Simulation summary

Sr2InAs2 (Cmc21), (100) surface, 8.6 Å film
functional: DFT-PBEsol
electron affinity: 3.32 eV

lanthanum yttriate (LaYO₃) (P6/mmm), (101̄1) surface plane, 16.2-Å-thick slab
functional: DFT-HSE06
electron affinity: 1.33 eV

BaMnP2Se8 (P-3), (10-10) surface, 15.8 Å film
functional: DFT-PBEsol
electron affinity: 5.24 eV

Ti2Te3 (C2/m), (010) surface, 3.7 Å film
functional: TM
electron affinity: 4.57 eV

CoBr2 (P-3m1), sheet, 1 layer
functional: DFT-HSE06
electron affinity: 3.95 eV

(100)-oriented In₃B₂PAs₄ surface (Imm2), 3.8-Å-thick slab
functional: DFT-r2SCAN
electron affinity: 3.95 eV

(112̄0)-oriented InGa₂B₂P₅ surface (R3m), 5.4-Å-thick slab
functional: DFT-PBEsol
remark: doubtful: the cells may differ in a second way, such as a distortion that only some of them made, so their differences needn't come from the stated change
electron affinity: 4.44 eV

RbAg₂Cl₃, (010) slab, ca. 8 Å thick, in the ordered crystal's own setting
functional: DFT (LDA)
electron affinity: 3.86 eV

ZrGe₂O₆, (101̄1) slab, ca. 12 Å thick, in the ordered crystal's own setting
functional: HSEsol+SOC
electron affinity: 3.43 eV

(110)-oriented Sn₂GeSi₂ surface (C2/m), d_slab = 8.2 Å, hydrogen termination
functional: DFT-HSE06
electron affinity: 3.15 eV

(010)-oriented Ga₃BNAs₃ surface (Cm), 9.1-Å-thick slab
functional: DFT-PBEsol
electron affinity: 4.30 eV

(112̄0)-oriented RbMgSbBr₆ surface (P312), 14.1-Å-thick slab
functional: HSEsol
electron affinity: 3.58 eV